compound	symmetry	system	functional	remark	result
beta-gallium oxide	-	phosphorus-for-gallium substitution, Wyckoff position 4i, 4-fold coordinated by O at 1.85 Å on average, Δμi = 0 for all elements (elemental references)	rev-vdW-DF2 with HSE06 band edges	not checked against measurements	formation energy ΔEf with the Fermi level at the center of the bandgap -1.62 eV; lowest-formation-energy charge state at midgap 2 e
tetragonal zirconia	-	chromium interstitial defect, each chemical potential set to the energy per atom of the pure element	r2SCAN with HSE06 band edges	a lower state may be missing; not checked against measurements	formation energy ΔEf with the Fermi level at the center of the bandgap 0.33 eV; lowest-formation-energy charge state at midgap 3 e
3R-molybdenum disulfide	-	selenium-for-sulfur substitution, at the 3a Wyckoff position, CN = 3 (Mo), d_avg = 2.40 Å, Δμi = 0 for all exchanged species, referenced to the pure elements	HSE06	not checked against measurements	formation energy ΔEf with the Fermi level at the center of the bandgap 0.31 eV; lowest-formation-energy charge state at midgap 0.00 e; defect formation energy ΔHD,q (q = 0, EF = EV) 0.31 eV
ordered Ge0.25Si0.75	P-4m2	boron-for-germanium substitution, ordered alloy, chemical potentials referenced to the elemental phases	HSE06	not checked against measurements	formation energy ΔEf with the Fermi level at the center of the bandgap 0.67 eV; lowest-formation-energy charge state at midgap -1 e; defect formation energy ΔHD,q (q = -1, EF = EV) 1.13 eV
CuAu-ordered GaAlAs2	P-4m2	B on As's site, an ordered alloy, with the pure elements as reservoirs	rev-vdW-DF2 with HSE06 band edges	not checked against measurements	formation energy ΔEf with the Fermi level at the center of the bandgap 2.25 eV; lowest-formation-energy charge state at midgap -2 e
zinc-blende ZnSe	F-43m	interstitial Na, with the pure elements as reservoirs	rev-vdW-DF2 with HSE06 band edges	a lower state may be missing; not checked against measurements	formation energy ΔEf with the Fermi level at the center of the bandgap -0.07 eV; lowest-formation-energy charge state at midgap 1 e
2H-tungsten disulfide	P63/mmc	palladium interstitial defect, each chemical potential set to the energy per atom of the pure element	HSE06	a lower state may be missing; a hybrid suits this metal reservoir poorly; not checked against measurements	formation energy ΔEf with the Fermi level at the center of the bandgap 1.26 eV; lowest-formation-energy charge state at midgap 0.00 e; defect formation energy ΔHD,q (q = 0, EF = EV) 1.26 eV
Cu2O	Pn-3m	Ge on Cu's site, with the pure elements as reservoirs	HSE06	not checked against measurements	formation energy ΔEf with the Fermi level at the center of the bandgap 1.43 eV; lowest-formation-energy charge state at midgap 1 e; defect formation energy ΔHD,q (q = +1, EF = EV) 0.41 eV; defect formation energy ΔHD,q (q = -1, EF = EV) 3.22 eV
alpha-quartz SiO2	P3221	vanadium (V, which isn't a vacancy) on Si's site, with the pure elements as reservoirs	HSE06	a hybrid suits this metal reservoir poorly; not checked against measurements	formation energy ΔEf with the Fermi level at the center of the bandgap 1.69 eV; lowest-formation-energy charge state at midgap 0.00 e; defect formation energy ΔHD,q (q = +1, EF = EV) -1.18 eV; defect formation energy ΔHD,q (q = 0, EF = EV) 1.69 eV; defect formation energy ΔHD,q (q = -1, EF = EV) 6.56 eV
ferroelectric lithium niobate	R3c	magnesium-for-niobium substitution, each chemical potential set to the energy per atom of the pure element	rev-vdW-DF2 with HSE06 band edges	not checked against measurements	formation energy ΔEf with the Fermi level at the center of the bandgap 4.38 eV; lowest-formation-energy charge state at midgap -3 e
cubic strontium titanate	-	germanium-for-strontium substitution, each chemical potential set to the energy per atom of the pure element	HSE06	not checked against measurements	formation energy ΔEf with the Fermi level at the center of the bandgap 4.23 eV; lowest-formation-energy charge state at midgap 2 e; defect formation energy ΔHD,q (q = +2, EF = EV) 0.90 eV; defect formation energy ΔHD,q (q = 0, EF = EV) 5.16 eV
γ-InSe	R3m	interstitial F, with the pure elements as reservoirs	r2SCAN+rVV10 with HSE06 band edges	a lower state may be missing; not checked against measurements	formation energy ΔEf with the Fermi level at the center of the bandgap -3.19 eV; lowest-formation-energy charge state at midgap -1 e
HfZrO4	P-1	interstitial W, an ordered alloy, with the pure elements as reservoirs	rev-vdW-DF2 with HSE06 band edges	a lower state may be missing; not checked against measurements	formation energy ΔEf with the Fermi level at the center of the bandgap 4.21 eV; lowest-formation-energy charge state at midgap 3 e
cristobalite-like germanium diselenide	I-42d	boron interstitial defect, each chemical potential set to the energy per atom of the pure element	HSE06	a lower state may be missing; not checked against measurements	formation energy ΔEf with the Fermi level at the center of the bandgap 1.93 eV; lowest-formation-energy charge state at midgap 0.00 e; defect formation energy ΔHD,q (q = 0, EF = EV) 1.93 eV; defect formation energy ΔHD,q (q = -1, EF = EV) 3.31 eV
trigonal yttrium oxyfluoride	-	antimony-for-yttrium substitution, each chemical potential set to the energy per atom of the pure element	HSE06	a hybrid suits this metal reservoir poorly; not checked against measurements	formation energy ΔEf with the Fermi level at the center of the bandgap 7.18 eV; lowest-formation-energy charge state at midgap 0.00 e; defect formation energy ΔHD,q (q = +2, EF = EV) 2.24 eV; defect formation energy ΔHD,q (q = 0, EF = EV) 7.18 eV
β-silicon nitride	P63/m	iron-for-silicon substitution, each chemical potential set to the energy per atom of the pure element	r2SCAN with HSE06 band edges	not checked against measurements	formation energy ΔEf with the Fermi level at the center of the bandgap 3.31 eV; lowest-formation-energy charge state at midgap -1 e
1T-HfS2	P-3m1	interstitial H, with the pure elements as reservoirs	HSE06	not checked against measurements	formation energy ΔEf with the Fermi level at the center of the bandgap 0.27 eV; lowest-formation-energy charge state at midgap 1 e; defect formation energy ΔHD,q (q = +1, EF = EV) -0.65 eV; defect formation energy ΔHD,q (q = -1, EF = EV) 2.59 eV
α-germanium telluride	-	platinum interstitial defect, each chemical potential set to the energy per atom of the pure element	rev-vdW-DF2 with HSE06 band edges	a lower state may be missing; not checked against measurements	formation energy ΔEf with the Fermi level at the center of the bandgap 0.74 eV; lowest-formation-energy charge state at midgap 0.00 e
zinc-blende boron phosphide	F-43m	chromium-for-boron substitution, each chemical potential set to the energy per atom of the pure element	r2SCAN with HSE06 band edges	not checked against measurements	formation energy ΔEf with the Fermi level at the center of the bandgap 3.76 eV; lowest-formation-energy charge state at midgap 1 e
rhombohedral barium titanate	-	argon interstitial defect, each chemical potential set to the energy per atom of the pure element	HSE06	a lower state may be missing; the guest may have taken a host atom's site; not checked against measurements	formation energy ΔEf with the Fermi level at the center of the bandgap 7.20 eV; lowest-formation-energy charge state at midgap 2 e; defect formation energy ΔHD,q (q = +3, EF = EV) 2.06 eV; defect formation energy ΔHD,q (q = +2, EF = EV) 2.92 eV; defect formation energy ΔHD,q (q = 0, EF = EV) 7.96 eV
rutile (titanium dioxide)	-	barium-for-titanium substitution, each chemical potential set to the energy per atom of the pure element	HSE06	a hybrid suits this metal reservoir poorly; not checked against measurements	formation energy ΔEf with the Fermi level at the center of the bandgap 7.13 eV; lowest-formation-energy charge state at midgap -2 e; defect formation energy ΔHD,q (q = 0, EF = EV) 7.81 eV; defect formation energy ΔHD,q (q = -2, EF = EV) 10.53 eV
rock-salt magnesium oxide	-	boron-for-oxygen substitution, each chemical potential set to the energy per atom of the pure element	r2SCAN with HSE06 band edges	an unsure finite-size correction; not checked against measurements	formation energy ΔEf with the Fermi level at the center of the bandgap 10.82 eV; lowest-formation-energy charge state at midgap 3 e
alpha-germanium selenide	-	arsenic-for-germanium substitution, each chemical potential set to the energy per atom of the pure element	HSE06	not checked against measurements	formation energy ΔEf with the Fermi level at the center of the bandgap 0.84 eV; lowest-formation-energy charge state at midgap 1 e; defect formation energy ΔHD,q (q = +1, EF = EV) 0.15 eV; defect formation energy ΔHD,q (q = -1, EF = EV) 2.04 eV
GeAsSe	Pnna	nitrogen-for-selenium substitution, each chemical potential set to the energy per atom of the pure element	HSE06	not checked against measurements	formation energy ΔEf with the Fermi level at the center of the bandgap 2.37 eV; lowest-formation-energy charge state at midgap -1 e; defect formation energy ΔHD,q (q = +1, EF = EV) 2.14 eV; defect formation energy ΔHD,q (q = 0, EF = EV) 2.71 eV; defect formation energy ΔHD,q (q = -1, EF = EV) 3.52 eV
zinc-blende GeSi	F-43m	Cd on Si's site, with the pure elements as reservoirs	rev-vdW-DF2 with HSE06 band edges	not checked against measurements	formation energy ΔEf with the Fermi level at the center of the bandgap 1.79 eV; lowest-formation-energy charge state at midgap -1 e
zinc-blende InP	F-43m	interstitial N, with the pure elements as reservoirs	HSE06	a lower state may be missing; not checked against measurements	formation energy ΔEf with the Fermi level at the center of the bandgap 2.81 eV; lowest-formation-energy charge state at midgap 0.00 e; defect formation energy ΔHD,q (q = +1, EF = EV) 2.29 eV; defect formation energy ΔHD,q (q = 0, EF = EV) 2.81 eV
diamond-cubic Ge	Fd-3m	interstitial O, with the pure elements as reservoirs	HSE06	an unsure finite-size correction; a lower state may be missing; not checked against measurements	formation energy ΔEf with the Fermi level at the center of the bandgap -1.08 eV; lowest-formation-energy charge state at midgap 0.00 e; defect formation energy ΔHD,q (q = 0, EF = EV) -1.08 eV
greenockite (cadmium sulfide)	-	arsenic-for-sulfur substitution, each chemical potential set to the energy per atom of the pure element	HSE06	not checked against measurements	formation energy ΔEf with the Fermi level at the center of the bandgap 2.59 eV; lowest-formation-energy charge state at midgap -1 e; defect formation energy ΔHD,q (q = +3, EF = EV) 1.19 eV; defect formation energy ΔHD,q (q = +1, EF = EV) 2.15 eV; defect formation energy ΔHD,q (q = 0, EF = EV) 2.70 eV; defect formation energy ΔHD,q (q = -1, EF = EV) 3.71 eV
rutile SnO2	P42/mnm	Gd on Sn's site, with the pure elements as reservoirs	r2SCAN with HSE06 band edges	the guest's 4f shell is frozen; not checked against measurements	formation energy ΔEf with the Fermi level at the center of the bandgap -2.08 eV; lowest-formation-energy charge state at midgap -1 e
C40 molybdenum disilicide	-	antimony-for-silicon substitution, each chemical potential set to the energy per atom of the pure element	r2SCAN with HSE06 band edges	an unsure finite-size correction; not checked against measurements	formation energy ΔEf with the Fermi level at the center of the bandgap 2.97 eV; lowest-formation-energy charge state at midgap 1 e
diamond cubic silicon	Fd-3m	substitutional thallium impurity, each chemical potential set to the energy per atom of the pure element	rev-vdW-DF2 with HSE06 band edges	not checked against measurements	formation energy ΔEf with the Fermi level at the center of the bandgap 2.25 eV; lowest-formation-energy charge state at midgap -1 e
cubic scandium oxide	-	copper-for-scandium substitution, at the 8a Wyckoff position, CN = 6 (O), d_avg = 2.12 Å, Δμi = 0 for all exchanged species, referenced to the pure elements	HSE06	a hybrid suits this metal reservoir poorly; not checked against measurements	formation energy ΔEf with the Fermi level at the center of the bandgap 8.11 eV; lowest-formation-energy charge state at midgap -1 e; defect formation energy ΔHD,q (q = +2, EF = EV) 8.58 eV; defect formation energy ΔHD,q (q = +1, EF = EV) 8.83 eV; defect formation energy ΔHD,q (q = 0, EF = EV) 9.19 eV; defect formation energy ΔHD,q (q = -1, EF = EV) 10.96 eV